{"formula": "HgMg3SeTe3", "sg": "P3m1", "xc": "PET-OMat-S (machine-learned potential)", "lowest optical phonon at the zone centre (negative if imaginary) [cm⁻¹]": 22.37}
{"formula": "ZrHfN2", "sg": "P4/mmm, tetragonal", "xc": "DFT (PBEsol)", "bulk modulus [GPa]": 277}
{"formula": "NaCl-type cadmium sulfide", "case": "uniaxial strain ε = +0.5% along [110]", "experimental value": "unstrained CdS (wurtzite, P63mc): band gap = 2.42 eV (at Γ)", "xc": "DFT (PBEsol)", "remark": "doubtful: the gap is so narrow that the bands may be crossed or inverted", "calculated smallest direct gap [eV]": 1.750}
{"formula": "Zn8Ni", "sg": "I4/mmm, tetragonal", "xc": "PET-OMat-S (machine-learned potential)", "remark": "without LO-TO splitting", "top optical phonon [cm⁻¹]": 177}
{"formula": "AlGaB2P4", "sg": "Amm2, orthorhombic", "xc": "vdW-DF2", "remark": "without LO-TO splitting", "top optical phonon [cm⁻¹]": 632}
{"formula": "β-PbO", "sg": "Pbcm", "case": "-0.5% biaxial strain in the (100) plane", "experimental value": "unstrained PbO (orthorhombic, Pbcm): band gap = 2.7 eV (indirect)", "xc": "HSE12", "calculated band gap [eV]": 3.2}
{"formula": "Cd2Si2PSbAs2", "sg": "C2, monoclinic", "case": "uniaxial strain ε = +2% along [010]", "xc": "HSE06 hybrid DFT", "remark": "without LO-TO splitting", "top optical phonon [cm⁻¹]": 458}
{"formula": "AlIn4As2NSb2", "sg": "Cm, monoclinic", "xc": "r2SCAN meta-GGA", "density [g/cm³]": 5.706, "mean distance to the nearest neighbour [Å]": 2.464, "lattice constant a [Å]": 14.09, "lattice constant b [Å]": 4.146, "lattice constant c [Å]": 10.37, "β of the conventional cell [°]": 120.8}
{"formula": "BiSnCu", "sg": "F-43m, cubic", "case": "under 4.5 GPa pressure", "xc": "GAM", "lowest optical phonon at the zone centre (negative if imaginary) [cm⁻¹]": 95.89}
{"formula": "Ta6C5", "sg": "C2/m, monoclinic", "case": "under biaxial strain of +1% in the (001) plane", "xc": "r2SCAN meta-GGA", "volume [Å³ per atom]": 12}
{"formula": "indium germanate", "sg": "C2/m, monoclinic", "case": "in the unit cell of Y2Ge2O7", "experimental value": "unstrained In2Ge2O7 (C2/m): band gap = 4.43 eV", "xc": "DFT (PBEsol)", "calculated band gap [eV]": 1.3}
{"formula": "AlGaIn6P8", "sg": "R3m, rhombohedral", "xc": "r2SCAN meta-GGA", "hole mass (harmonic mean over directions) [m_e]": 0.237}
{"formula": "AlCuNiZr", "sg": "P-3m1, trigonal", "xc": "HSE06 hybrid DFT", "remark": "without LO-TO splitting", "top optical phonon [cm⁻¹]": 333}
{"formula": "La3KCs2Te3Se3", "sg": "P1, triclinic", "xc": "PET-MAD-S 1.6 (machine-learned potential)", "energy of formation [eV per atom]": -2.0}
{"formula": "GaAgSc2", "sg": "Fm-3m, cubic", "xc": "MS2", "remark": "doubtful: the average over energy may be far from the value at the Fermi level itself, and can even change the other way", "density of states within about 0.2 eV of the Fermi level [states/eV per atom]": 0.636}
{"formula": "GaAlPSb", "sg": "P3m1", "xc": "DFT-LDA", "remark": "doubtful: the gap is so narrow that the bands may be inverted", "mean electron mass [electron masses]": 0.19}
{"formula": "BaPdGa3", "sg": "I4mm", "xc": "r2SCAN meta-GGA", "resistivity times mean free path, ρλ (along c) [10⁻¹⁶ Ω m²]": 21.80}
{"formula": "ScKTeSe", "sg": "P1, triclinic", "xc": "r2SCAN+D3(BJ)-ATM", "remark": "doubtful", "mean electron mass [electron masses]": 0.72}
{"formula": "Au3Li3H4F2", "sg": "Cm, monoclinic", "xc": "r2SCAN meta-GGA", "mean electron mass [electron masses]": 0.23}
{"formula": "Zr4Ge2CN", "sg": "P-3m1, trigonal", "xc": "DFT-LDA", "density of states within about 0.2 eV of the Fermi level [states/eV per atom]": 0.356}
{"formula": "Zn2Cd6Se5Te3", "sg": "P3m1, trigonal", "xc": "r2SCAN0", "volume [Å³ per atom]": 29}
{"formula": "Ba3Sr4O7", "sg": "Immm", "case": "-1.2% uniaxial strain along [001]", "xc": "SevenNet-0 (machine-learned potential)", "energy relative to the unstrained cell [meV/atom]": 0.838, "uniaxial stress, positive in tension [GPa]": -1.145}
{"formula": "Hg3MgS2Te2", "sg": "R3m, rhombohedral", "case": "under biaxial strain of +2% in the (0001) plane", "xc": "optB88-vdW", "volume [Å³ per atom]": 32}
{"formula": "InAl3P2Sb2", "sg": "Cmm2", "xc": "DFT (PBEsol)", "volume [Å³ per atom]": 26}